Computed values

According to DFT-PBEsol, rhombohedral CdLuPO (space group R-3m) has an elastic modulus C<sub>13</sub> of 66.13 GPa, an elastic modulus C<sub>33</sub> of 160.3 GPa, an elastic modulus C<sub>44</sub> of 60.38 GPa, a ν<sub>H</sub> of 0.285, a longitudinal sound speed in the polycrystalline material of 4.530 km/s and a transverse wave speed c<sub>T</sub> in a polycrystalline solid of 2.484 km/s.

According to r2SCAN-L, trigonal NbTa<sub>2</sub>Si<sub>3</sub>C<sub>6</sub> (space group P3m1) has an E<sub>form</sub> of 0.0 eV atom⁻¹.

According to HISS, Sn7Ge6Pb2Si (space group Pm) has a volume of 29 Å^3/atom.

According to DFT-PBEsol, KZnSH (space group R-3m) has a theoretical direct band gap of 2.387 eV.

According to GW (G0W0 from PBEsol), half-Heusler BiRhZr (on the lattice of ZrRhSb) has a theoretical electronic band gap of 1.4 eV.

According to r2SCAN+D3(BJ), ilmenite-type ZnGeO3 (space group R-3) (-1.5% biaxial strain in the (11-20) plane) has an orientationally averaged electronic relative permittivity ε<sub>r</sub>,∞ of 3.986 and a direction-averaged n(0) of 1.997.

At the DFT (LDA) level, monoclinic PdPtSe<sub>4</sub> (space group P2<sub>1</sub>/c) shows a theoretical direct band gap of 0.732 eV.

According to hybrid DFT (HSE06), rhombohedral ZnHOF (space group R3m) (started as Cm) has a theoretical electronic band gap of 5.2 eV. Experiment gives ZnHOF (Pna21) an optical gap of 3.25 eV (298 K, indirect transition assumed in Tauc analysis, UV-Vis Tauc plot).

According to DFT (r2SCAN), orthorhombic Li<sub>3</sub>Cl<sub>2</sub>At (space group Imm2) (-1.2% biaxial strain in the (001) plane) has a lowest zone-center optical phonon frequency (negative if imaginary) of 57.69 cm^-1, an orientationally averaged electronic relative permittivity ε<sub>r</sub>,∞ of 2.904 and a direction-averaged n(0) of 1.704.

At the DFT-PBEsol level, hexagonal ZnSn<sub>2</sub>N (space group P6<sub>3</sub>/mmc) (on the lattice of Ti2ZnN) shows a N(E) within ~0.2 eV of E<sub>F</sub> of 0.319 states/eV per atom.

According to HSEsol, hexagonal Al<sub>3</sub>Mo<sub>4</sub> (space group P6/mmm) (on the lattice of Nb4Al3) (remark: doubtful: the average over energy may be far from the value at the Fermi level itself, and can even change the other way) has a N(E) within ~0.2 eV of E<sub>F</sub> of 0.522 states/eV per atom.

According to DFT-PBEsol, monoclinic Sn<sub>2</sub>Cs<sub>2</sub>BrCl<sub>5</sub> (space group Cm) has a volume of 33 Å^3/atom.

According to PET-OMat-S (machine-learned potential), tetragonal AgRuNb<sub>2</sub> (space group P4/mmm) (remark: without LO-TO splitting) has a highest-frequency Γ mode without LO–TO splitting of 239 cm^-1.

At the hybrid DFT (HSE06) level, tetragonal GaInCu<sub>2</sub>Te<sub>4</sub> (space group I-4) (at 8 GPa) shows a volume of 26 Å^3/atom.

According to r2SCAN+rVV10, monoclinic ordered Sn<sub>0.25</sub>Ge<sub>0.75</sub>S (space group Pm) has a volume of 22 Å^3/atom.

According to evGW0@r2SCAN, tetragonal Ca<sub>2</sub>LiPSe (space group P4/mmm) (-3% biaxial strain in the (001) plane) has a theoretical direct band gap of 2.821 eV.

At the HISS level, Cu2ZnSnSeTe3 (space group Cm) (remark: doubtful) shows a theoretical electronic band gap of 1.0 eV.

According to DFT (LDA), trigonal MnBaKCsBr<sub>6</sub> (space group P3m1) (remark: doubtful: it includes the strain energy of another functional's geometry) has a mixing enthalpy with respect to P-3m1 Cs<sub>2</sub>BaMnBr<sub>6</sub> and P-3m1 K<sub>2</sub>BaMnBr<sub>6</sub> of 0.911 meV atom⁻¹.

At the DD-r2SCANH level, orthorhombic Cd<sub>2</sub>MgS<sub>3</sub> (space group Immm) shows a theoretical electronic band gap of 1.9 eV.

According to DFT-PBEsol, tetragonal MgScY<sub>2</sub> (space group P4mm) has a lowest zone-center optical phonon frequency (negative if imaginary) of 101.9 cm^-1.

According to DFT (r2SCAN), ScAgSSe (space group Cm) (-2% biaxial strain in the (010) plane) has a lowest zone-center optical phonon frequency (negative if imaginary) of 53.89 cm^-1.

According to OFR2, trigonal Pd<sub>3</sub>Mg<sub>2</sub>Sb (space group P-3m1) (+2.4% biaxial strain in the (0001) plane) (remark: doubtful) has an E(ε) − E(0) of 11.95 meV atom⁻¹.

At the LAK level, Hf2ZrTaSe2Te6 (space group P1) (remark: doubtful: it includes the strain energy of another functional's geometry) shows an E<sub>form</sub> of -0.8 eV atom⁻¹.

At the N12 level, trigonal Ca<sub>3</sub>Se<sub>2</sub>Te (space group P-3m1) shows an ε(0) of 14.